Calculated properties

adlayer of PhMe on Mo(110), 1.75 nm² cell by rev-vdW-DF2 (remark: a forced packing, past saturation) => work function (2.9 per nm²) 3.35 eV, mean Bader charge per adsorbate (2.9 per nm²) -1.01 e